Calculated properties

Lu6In5TiO18 (space group Cm)
functional: r2SCANh
computed E_g: 0.00 eV

Cs4SrSn3Se9 (space group R3), neutral Se vacancy
functional: r2SCAN+rVV10
vacancy-induced change in total magnetic moment: 0.00 Bohr magnetons

Hf2TiO6 (space group P42/mnm)
functional: G0W0 from r2SCAN (with r2SCAN's spin-orbit coupling added)
computed offset of the smallest direct gap above the band gap in G0W0 with SOC: 0.02 eV

Mg2CdTe3 (space group P3m1), neutral V_Cd, Cd-rich
functional: r2SCAN+rVV10
formation enthalpy: 3.22 eV

UHfN2 (space group R-3m)
functional: r²SCAN
shear modulus: 147 GPa
elastic modulus: 364 GPa

Mg2RhZn3(10-11) slab (space group R-3m)
functional: r²SCAN
remark: on (10−11), C next to Mg, H to Mg and Rh
kinetic barrier to dissociative adsorption of CH4 gas with the r2SCAN meta-GGA: 1.387 eV
TS energy for CH4 bond scission calculated with the r2SCAN meta-GGA: 1.39 eV

HfTaSe (space group P4/nmm)
functional: optB86b-vdW
average volume per atom: 19.7 Å³/atom

CuMgInTe3 (space group C222)
functional: HSE06
computed E_g: 1.35 eV

La3Co2TlSn6(151) slab (space group Cmmm)
functional: RPBE
RPBE-calculated oxygen adsorption energy ΔE_O*: -1.08 eV
CO adsorption energy using the revised PBE functional of Hammer, Hansen and Nørskov: -1.77 eV
difference in adsorption energy (O minus CO) calculated with the RPBE functional: 0.69 eV

W3Fe2Si3(0001) slab (space group P63/mcm)
functional: r²SCAN
workfunction: 4.27 eV

AlB2-type titanium diboride(10-11) slab
functional: r²SCAN
workfunction: 4.52 eV
lab value: TiB2 (P6/mmm): work function 4.19 eV

KMgP (space group P4/nmm)
functional: r2SCAN+rVV10
shear modulus: 22 GPa
elastic modulus: 56 GPa

ordered SrHf0.125Zr0.875O3(02-1) slab (space group P-1)
functional: r²SCAN
surface energy per unit area: 1.27 J/m2

InIrO4 (space group Cmmm)
functional: GGA-PBEsol
E_f: -1.08 eV atom⁻¹

ordered Cu2Sn0.125Si0.875Se2S (space group Pm)
functional: r2SCANh
average volume per atom: 19.8 Å³/atom

SnV4O12 (space group C2), Ge_V
functional: the study of a defect (r2SCAN, along one configuration coordinate)
full width at half-maximum (FWHM) of the defect-related PL band at 300 K: 0.74 eV
Huang–Rhys parameter S of the defect center: 21.4